First-principles data

Pd₆CuGa (P4/mmm) by r2SCAN+SOC => density of states within about 0.4 eV of the Fermi level 0.838 states/eV per atom
Fe₄PdNi₇(001) (P1̄), 6.1 Å film by DFT-HSE06 (remark: doubtful: it includes the strain energy of another functional's geometry) => surface energy 2.01 J/m²
LaIrAl (Pnma), neutral iridium-site vacancy (V_Ir), 24-atom cell by DFT-r2SCAN => largest shift of a host atom 0.210 Å
BaAu₄Bi (F4̄3m), substitutional platinum impurity at the gold site (Pt_Au), 1 in 16 by DFT-PBEsol => density of states within about 0.4 eV of the Fermi level 0.379 states/eV per atom
YSiO(112̄0) (R3̄m), 3.8 Å film by DFT-r2SCAN => mean distance to the nearest neighbour 2.168 Å, distance between the film's outermost nuclei 1.815 Å, shortest distance between two atoms 2.109 Å
Cu₆ZnCdSn₄O₁₂ (I4mm) by SevenNet-l3i5 (machine-learned potential) (remark: doubtful: it includes the strain energy of another functional's geometry) => energy of mixing from Cu3CdSn2O6 and Cu3ZnSn2O6 in the P4mm structure -2.257 meV/atom
ZrP (zirconium monophosphide) (R3m), substitutional antimony impurity at the phosphorus site (Sb_P) (site 2 of 2), 1 in 14 by DFT-r2SCAN => lattice constant a 3.711 Å, lattice constant c 19.31 Å, mean distance from the doped site to its 6 nearest neighbours 2.778 Å, change in volume per atom 2.560 %
VB2 (P-3m1), Te substituting for B, 1 in 36 by OFR2 (remark: doubtful: it includes the strain energy of another functional's geometry) => substitution energy 11.46 eV
Na2SeS (P63mc) by SevenNet-0 (machine-learned potential) => energy of formation -0.83 eV per atom
Ca₂Ta₂₅C₂₇ (Immm), close pair by DFT-PBEsol (remark: doubtful) => interaction energy of the pair (negative for attraction) 0.110 eV
Nb₂VAu(110) (P4/mmm), 9.1 Å film by DFT-r2SCAN => work function 4.34 eV
GdCu2In (Fm-3m), (110) surface, 4.6 Å film by PBEsol+SOC => net moment 1.79 μB per atom
LaPt3Sn (P4mm), neutral La interstitial, 30-atom cell, from the pure elements by r2SCAN+SOC (remark: doubtful: it includes the strain energy of another functional's geometry) => defect formation energy -0.95 eV
Ga₂TeS (P2/m) by PET-MAD-S 1.6+D3(BJ) (machine-learned potential) => bulk modulus 31 GPa
Cu₅Al₄ (I4/mmm) by PET-OMat-S (machine-learned potential) => energy of formation -0.16 eV per atom
Cu₂ZnSiS₃Te(010) (Cm), 11.3 Å film by DFT-HSE06 => calculated smallest direct gap 2.678 eV
FeCoNi₃ (R3m) by DFT-r2SCAN => lowest optical phonon at the zone centre (negative if imaginary) 79.27 cm⁻¹
CaIr₂SiGe(100) (P4/nmm), 8.3 Å film by MACE-MPA-0 (machine-learned potential) => surface energy 1.24 J/m²
Mn₂ZnGa(110) (Fm3̄m), 6.2 Å film by DFT-HSE06 => density of states within about 0.2 eV of the Fermi level 0.275 states/eV per atom, spin polarisation near the Fermi level -30.50 %, largest spin moment on one atom 4.352 μB
ScNi₈P₂(001) (C2/m), 6.7 Å film by DFT-HSE06 => work function 4.55 eV
Y₃IrNi₂Al₃(101̄0) (P6̄2m), 12.1 Å film by BLYP => work function 2.15 eV
RbAg₃Se₂ (P3̄m1), substitutional bromine impurity at the selenium site (Br_Se), 1 in 12 by DFT-r2SCAN => substitution energy 0.84 eV
Mg₃CdZn₂Te₆ (Cm), neutral cadmium antisite on the magnesium site (Cd_Mg) (site 3 of 3), 36-atom cell by DFT-PBEsol => calculated widest gap near the Fermi level 1.350 eV, calculated gap between filled and empty levels 1.350 eV
NbRu3Si2 (P4/mmm) by DFT (LDA) (remark: doubtful) => density of states within about 0.4 eV of the Fermi level 0.566 states/eV per atom
In₈As₇Sb (I4̄2m), substitutional zinc impurity at the indium site (Zn_In) (next to 3 As and 1 Sb), 1 in 16 by DFT-r2SCAN => lattice constant a 6.116 Å, lattice constant c 24.65 Å, mean distance from the doped site to its 4 nearest neighbours 2.523 Å, change in volume per atom -1.625 %
Ba₆ScPbO₂ (Fm3̄m) by MACE-MPA-0 (machine-learned potential) => transverse speed of sound in a polycrystal 1.647 km/s, elastic Debye temperature 166.8 K
K3MnH5 (I4/mcm), neutral Mn interstitial, 36-atom cell by DFT-PBEsol (remark: not the ground state) => calculated gap between filled and empty levels 0.000 eV
Ga5AlAs2Sb4 (Pmm2), Bi substituting for Sb (site 4 of 4), 1 in 8 by DFT-r2SCAN => calculated widest gap near the Fermi level 0.423 eV, calculated gap between filled and empty levels 0.423 eV
perovskite YGaO3 (Pnma), La substituting for Y, 1 in 8 by DFT-HSE06 => lattice constant a 5.531 Å, lattice constant b 7.573 Å, lattice constant c 5.284 Å, mean distance from the doped site to its 8 nearest neighbours 2.518 Å, change in volume per atom 1.143 %
A15 Ti3Ir (Pm-3n) by DFT-PBEsol => energy of formation -0.59 eV per atom
CsRb₂Au₃Sb₂ (R3̄m) by DFT-HSE06 => elastic constant C44 9.66 GPa, Poisson's ratio (Hill average) 0.300, longitudinal speed of sound in a polycrystal 2.002 km/s, transverse speed of sound in a polycrystal 1.069 km/s, elastic Debye temperature 108.3 K
PbMn₂Br₆ (C2/m), 2D sheet, 2 layers by DFT (LDA) => largest spin moment on one atom 4.737 μB